First-principles data

crystal, symmetry, system, method, result
LiMgPdSn-type CoFeGeMn, -, -, DFT (PBE), average volume per atom 11.6 A^3/atom
Cl13Mn4Na2Ni, P-1, -, r2SCAN+U, ΔH_f -1.55 eV per atom
cubic carnegieite AlNaO4Si, -, -, DFT (r2SCAN), magnetic moment 0.00 Bohr magnetons per atom
F6NbV, R-3, -, r2SCAN+rVV10, density 4.01 g/cc; decomposition energy ΔE_d (compound minus competing phases) 14 meV atom⁻¹; E_coh per atom 5.34 eV per atom
Lu3O6Y, C2/m, -, r2SCAN+rVV10, average volume per atom 13.0 A^3/atom
cesium hexaiodoplatinate, Fm-3m, "gap: HSE06, wavelength: 589, thickness: 500", "PBE with spin-orbit coupling, by independent particles and with the shift to HSE06's gap", independent-particle electronic dielectric constant ε_∞ with SOC 6.29
Co2Mg2NiO5, P-1, -, r2SCAN+U, density 5.36 g/cc; decomposition energy ΔE_d (compound minus competing phases) 10 meV atom⁻¹
H3NiSr, Pm-3m, -, the RPA on formation and cohesion (on PBE's orbitals), RPA energy of formation ΔE_f -0.36 eV per atom; RPA atomization energy per atom 2.87 eV per atom
Na2PbSiO5, P4/nmm, -, DFT (r2SCAN), average volume per atom 12.9 A^3/atom
KNa2Sb, Fm-3m, -, DD-RSH-CAM with spin-orbit coupling, offset of the lowest direct gap above the band gap calculated with DD-RSH-CAM 0.00 eV
K3Cu4F12, I4mm, -, DFT (r2SCAN), largest site-resolved magnetic moment 1.07 μ_B; magnetization 0.02 T; magnitude of the spin polarization at the Fermi level 55 %; energy gain of the FM state over the most stable alternative spin configuration -12 meV per magnetic atom
B8Ta9W2, Immm, -, DFT (PBE), magnetic moment 0.00 Bohr magnetons per atom
As2Li4Sr, R-3m, -, DFT (PBE), magnetic moment 0.00 Bohr magnetons per atom
LaN3Os, R-3c, -, DFT (r2SCAN), ΔH_f -0.53 eV per atom
Ag2KS2Tl, Pm, -, r2SCAN+rVV10, average volume per atom 25.4 A^3/atom
MnTe3Zr, R-3, -, r2SCAN with spin-orbit coupling in second variation, magnetocrystalline anisotropy constant K (r2SCAN) -0.07 MJ/m³; E_MAE/magnetic atom (r2SCAN) -0.063 meV; r2SCAN m_orb at the site with the largest local moment 0.026 μ_B
BrCl3CsZn, P1, -, DFT (r2SCAN), calculated bandgap 2.48 eV
OSeZr, P2_13, -, DFT (r2SCAN), ΔH_f -2.63 eV per atom
Be3Sc2S6, P2/m, -, DFT (r2SCAN), ΔH_f -1.48 eV per atom
NbIBr3, Cc, -, hybrid DFT (HSE06), calculated bandgap 0.91 eV
orthorhombic CuO2Sr, -, element: Cu, PBEsol+U+V, mean linear-response U 9.63 eV; average metal–ligand intersite Hubbard V from linear response 1.09 eV; d-state share of the valence band edge calculated with PBEsol+U+V 13 %
AgI6InRb2, P2_1/c, -, r2SCAN+rVV10, average volume per atom 38.8 A^3/atom
thallium indium ditelluride, I-4m2, -, DFT (r2SCAN), ΔH_f -0.43 eV per atom
Cs3RbTe4, Pm, -, r2SCAN+rVV10, average volume per atom 42.6 A^3/atom